Simulation summary

Task: estimate the r2SCAN+rVV10 result for the reaction AlMe2(OiPr) → AlMe(OiPr)* + Me* (AlMe2(OiPr) = isopropoxodimethylaluminium) at a full inhibitor layer of butanethiol (bound by BuSH → C4H9S* + ½ H2; 5.7 per nm²) on pristine Ru(0001) (A = 1.57 nm² per cell) (remark: an unconfirmed saddle; the inhibitors move aside, over an unknown barrier).
Answer: Al–C distance between the reacting atoms in the transition state 2.69 angstrom, Al–Ru distance between the reacting atoms in the transition state 2.66 angstrom and C–Ru distance between the reacting atoms in the transition state 2.61 angstrom